Within r²SCAN+rVV10, initially bare 4H-SiC(11$\bar{2}$0) after adsorption of 14.9 HCl per nm² (lateral cell area of 1.07 nm²) (remark: a rebuilt layer, which a real surface needn't reach; from a provisional projection) is found to have a mean ICOHP of the intact back bonds to C before the modification (surface Si bonded to 1 Cl of the added atoms) of -8.01 eV and a mean ICOHP of the intact back bonds to C after the modification (surface Si bonded to 1 Cl of the added atoms) of -7.23 eV.
Within hybrid DFT (HSE06), a Mo-for-Zn substitution (Mo$_{\mathrm{Zn}}$) in zinc(II) oxide (ZnO) (charge +2, spin 1, about C3v symmetry, nucleus: Zn with 4 O at 1.96 to 2.03 Å, 3.45 Å from the atom with the most spin, mean of 3 alike) is found to have a quadrupole coupling eQVzz/h of ⁶⁷Zn of 7.77 MHz, a field-gradient asymmetry η of 0.45, a net spin on the atom (in its Voronoi cell) of 0.004 electrons, a net s spin on the atom (in its PAW sphere) of 0.002 electrons, a net p spin on the atom (in its PAW sphere) of 0.002 electrons and a net d spin on the atom (in its PAW sphere) of 0.001 electrons.
ruthenium metal (Ru) (Fm$\bar{3}$m, #225) (under uniaxial tension along [211], all other stress components relaxed) was studied in DFT (PBEsol) (remark: not checked against measurements; in r2SCAN an instability sets in before the peak), where its engineering tensile strain at the peak stress equals 20 %.
Within DFT (r2SCAN), a Cd-for-Ge substitution (Cd$_{\mathrm{Ge}}$) in α-quartz germanium oxide (P3$_1$21, #152) is found to have a local moment on the Cd atom (charge +3, in its PAW sphere) of 0.00 μB.
Sr on Ga's site in ZnInGaO4 (R3m) was studied in hybrid DFT (HSE06), where its distance from the Sr atom to its nearest neighbour, O (charge +1) equals 2.27 Å and its displacement of the Sr atom from the lattice site (charge +1) equals 0.37 Å.
Within DD-PBE0 on HSE06 geometries, an O–F defect pair (O$_{\mathrm{N}}$–F$_{\mathrm{O}}$) in disilicon dinitride oxide (Si$_2$N$_2$O) (Cmc2$_1$, #36) (charge +1, spin 1/2, about C1 symmetry, nucleus: N with 3 Si at 1.71 to 1.74 Å, 1.71 Å from the atom with the most spin) (remark: this charge is never the stable one) is found to have an isotropic ¹⁴N hyperfine coupling a of 22.2 MHz, an axial ¹⁴N hyperfine coupling b (A∥ = a + 2b) of 2.35 MHz, a quadrupole coupling eQVzz/h of ¹⁴N of -2.26 MHz and a net spin on the atom (in its Voronoi cell) of 0.046 electrons.
Within r²SCAN+rVV10, an O vacancy near the interface of amorphous Al2O3 on SnO(001) (2.7 Å into the amorphous Al2O3 from interface 1, total charge 0, reaction: the O vacancy + H2 → 2 H on its cations) (remark: one path at one site in one model; not checked against measurements) is found to have a forward barrier of 0.49 eV.
C on O's site next to W on Hf's site in HfZrO4 (Pc) (polar orthorhombic phase, Hf and Zr in alternate (001) planes, charge -2, at a 4-fold site of O, C1 symmetry, local vibrational mode: the only one, mainly a stretch of W-C) was studied in DFT (r2SCAN), where its share of the mode's kinetic energy (on the defect's C) equals 0.90 and its share of the mode's kinetic energy (on a W 1.87 Å from the defect's C) equals 0.03.
Within HSE06 on r²SCAN geometries, an O atom (bonded to 1 Ga and 3 Zn; 2.63 Å from the defect) at an O vacancy holding one H (charge +1; as H on metal; the missing O was bonded to 1 Ga and 3 Zn; nearest metals Zn at 1.9 Å, Zn at 1.9 Å, Ga at 2.0 Å, Zn at 2.4 Å and Zn at 3.7 Å) in Ga-Zn-O in the amorphous phase (Ga:Zn at. ratio 1:1) (remark: such values missed their lab check; a learned potential made the glass) is found to have a quadrupole coupling C_Q of ¹⁷O of -1.64 MHz.
A surface O atom (bonded to Si, and to Ge of the adsorbate; 0.3 Å below the adsorbate-free surface's top heavy atom; one of 2 alike) beside the adsorbed product of the step O-H* + O-GeH3* → (O)2GeH2* + H2 (earlier: Ge2H6 binds at O-H and loses GeH3 as GeH4; GeH3 = germyl) on a-SiO$_2$ with OH coverage of 4.1 nm⁻² (0.69 nm⁻² coverage) was studied in HSE06 ΔSCF on r²SCAN+rVV10 geometries (remark: its lab check passed, but had no case like this; one small patch, and a learned potential made the glass; the surface is metastable, as it has a lower form; the product may have lower forms), where its core-level O 1s binding energy (from the vacuum level of the adsorbate-free surface, calibrated to one measured line) equals 537.79 eV and its core-level O 1s binding-energy shift (relative to the substrate's own line) equals -0.38 eV.
Within hybrid DFT (HSE06), Ir on Zn's site in Zn2SnO4 (P4122) (on the 4a site with 6 O neighbours at a mean 2.13 Å, with the pure elements as reservoirs) (remark: a hybrid suits this metal reservoir poorly; not checked against measurements) is found to have a formation energy with Fermi level in mid gap of 1.44 eV, a most stable charge with Fermi level in mid gap of 1 e, a formation energy with Fermi level at valence band top (charge +3) of -2.00 eV, a formation energy with Fermi level at valence band top (charge +2) of -1.67 eV and a formation energy with Fermi level at valence band top (charge +1) of -0.22 eV.
Within LAK ΔSCF on r²SCAN geometries, an O atom (bonded to 1 H at 0.97 Å, 1 Ti at 2.06 Å and 1 Ta at 2.13 Å; bonded to the added H; 2.0 Å into the amorphous Ta2O5 from the electrode's outer plane) at interstitial H (2.4 Å into the amorphous Ta2O5 from the electrode's outer plane) in a stack of TiN(001)/a-Ta$_2$O$_5$/TiN(001) stack with 5.2 extra O atoms per nm² (remark: atoms' shifts narrowly missed their lab check; one small model of the interface; the oxide's binding energies are probably too high) is found to have a core-level O 1s binding energy (from the Fermi level, calibrated to one measured line) of 531.76 eV.
an atomic N overlayer on Cu(111) (9.9 at./nm² of N) was studied in r²SCAN+rVV10 on rescaled rev-vdW-DF2 geometries (remark: the same calculation in rev-vdW-DF2 missed its lab check on pure metals; the layer reconstructs the surface, and other reconstructions may be lower; metastable, as a structure with two adatoms bonded lies lower), where its mean adsorption energy per N atom (N taken from gaseous NH3 minus 3/2 H2, negative if exothermic) equals 2.80 eV.
An In atom (bonded to 6 O; 3.91 Å from the defect) at an O vacancy holding one H (charge +1; as H on metal; the missing O was bonded to 2 In, 1 Ga and 1 Zn; nearest metals Ga at 1.7 Å, In at 2.2 Å, In at 2.5 Å, Zn at 2.5 Å and Ga at 3.2 Å) in amorphous In-Ga-Zn oxide (In:Ga:Zn = 2:1:3) was studied in HSE06 on r²SCAN geometries (remark: such values missed their lab check, which had only other elements; a learned potential made the glass; the sign means little, as η is near 1), where its quadrupole coupling C_Q of ¹¹⁵In equals -162 MHz.
Within PBE0-D3(BJ) on r²SCAN+rVV10 geometries, the reaction In-O + CH3OH → In-OCH3 + H-O of one molecule with one In-O bond in amorphous In2O3 (at one 2.16 Å bond picked as typical, with the attacked In bonded to 6 O, and the leaving O to 4 In at angles of 100°, 110° and 127° to the bond) (remark: a learned potential made the glass; the molecule falls apart with no barrier) is found to have a computed gap of the cell at Γ (in the product) of 3.05 eV.
Within DFT (r2SCAN), W on Si's site near the interface of pseudomorphic Si0.75Ge0.25 on Si(001) (2.0 Å into the Si from interface 1, at a site bonded to 4 Si, Fermi level at the VBM of Si0.75Ge0.25, against bcc W and Si) (remark: one site in one model; not checked against measurements) is found to have a formation energy (charge 0) of 3.57 eV and a formation energy (charge -1) of 4.08 eV.
gaseous Co(CO)(NO)(thf) (name: carbonyl(nitrosyl)(tetrahydrofuran)cobalt) was studied in ωB97X-D3(BJ), where its Hirshfeld charge on the Co atom equals 0.08 e, its Hirshfeld charge on the carbonyl ligand equals -0.07 e, its Hirshfeld charge on the nitrosyl ligand equals -0.27 e and its Hirshfeld charge on the tetrahydrofuran ligand equals 0.27 e.
Within PBEsol ΔSCF on r²SCAN+rVV10 geometries, a surface Al atom (bonded to 8 Al, and to W of the adsorbate; 0.1 Å below the adsorbate-free surface's top heavy atom; one of 3 alike) beside the adsorbed product of the step W(CO)5* → W(CO)4* + CO* (earlier: W(CO)6 dissociates at its bond to CO) on adsorbate-free Al (111) facet (0.91 nm⁻² coverage) (remark: its lab check passed, but had no case like this; the product may have lower forms) is found to have a core-level Al 2p3/2 binding energy (from the Fermi level, calibrated to one measured line) of 72.63 eV and a core-level Al 2p3/2 binding-energy shift (relative to the substrate's own line) of -0.01 eV.
Within G0W0 from r²SCAN + r²SCAN relaxation energies, Ir on Ti's site in tetragonal BaTiO3 (P4mm) (remark: the perfect host is probably unstable at 0 K; spin-orbit coupling matters here, and is left out; less sure for a partly filled d or f shell; a charge may not be stable; the host's gap is unsure; not converged with the cell's size; not checked against measurements) is found to have a transition level above valence band (0/-1) of 1.63 eV.
Within hybrid DFT (HSE06), In-for-S substitution in a freestanding 1T-phase SnS$_2$ monolayer (remark: the same atoms are lower as another defect; such sites, shapes and spins missed their lab check) is found to have a height of the In atom above the sheet's outer atomic plane (charge 0) of 1.59 Å, a Bader charge of the In atom (charge 0) of 0.65 e, a net spin moment (charge -1) of 0.0 μB, a distance from the In atom to its nearest neighbour, S (charge -1) of 2.90 Å, a height of the In atom above the sheet's outer atomic plane (charge -1) of 1.35 Å and a Bader charge of the In atom (charge -1) of 0.59 e.
Within LAK on r²SCAN geometries, a Ga atom (bonded to 4 O at 1.80 to 1.87 Å) (the lower in coupling of 2 such) in In-Ga-O in the amorphous phase (In:Ga at. ratio 1:2) (non-defective cell, melt-quench realization 8) (remark: such values missed their lab check; a learned potential made the glass) is found to have a quadrupole coupling C_Q of ⁷¹Ga of 13.3 MHz.
A Hf-for-Mg substitution (Hf$_{\mathrm{Mg}}$) in normal spinel magnesium aluminum oxide was studied in hybrid DFT (HSE06) (remark: spin-orbit coupling matters here, and is left out; less sure for a partly filled d or f shell; the host's gap may be too narrow), where its transition level above valence band (+1/-1) equals 6.70 eV and its transition level below conduction band (+1/-1) equals 0.48 eV.
An Y–Cl defect pair (Y$_{\mathrm{Al}}$–Cl$_{\mathrm{O}}$) in alpha-aluminium oxide (R$\bar{3}$c, #167) (charge +2, spin 1/2, about C1 symmetry, nucleus: O with 3 Al at 1.87 to 2.00 Å, with the most spin) was studied in hybrid DFT (HSE06), where its isotropic ¹⁷O hyperfine coupling a equals -46.0 MHz, its axial ¹⁷O hyperfine coupling b (A∥ = a + 2b) equals -108 MHz, its quadrupole coupling eQVzz/h of ¹⁷O equals -11.4 MHz, its field-gradient asymmetry η equals 0.26, its net spin on the atom (in its Voronoi cell) equals 0.672 electrons and its net s spin on the atom (in its PAW sphere) equals 0.011 electrons.
Within transition-state theory on RPBE//r²SCAN+rVV10, the reaction PH2C(CH3)3(g) → PHC(CH3)3* + H* (dissociative adsorption; PHC(CH3)3 goes to the Ga atom and H to the As atom) at the two atoms of one dimer (bare Ga and bare As) on clean GaAs(001)-c(4×4)α (the dimer is the middle one of its block, 1.28 nm² cell) (remark: r2SCAN+rVV10 missed its lab check on barriers) is found to have a log10 of the rate constant of crossing the barrier in s⁻¹ (from the adsorbed state, 400 °C) of 3.9, a log10 of the rate constant of crossing the barrier in s⁻¹ (from the adsorbed state, 550 °C) of 5.6 and a log10 of the rate constant of crossing the barrier in s⁻¹ (from the adsorbed state, 700 °C) of 6.8.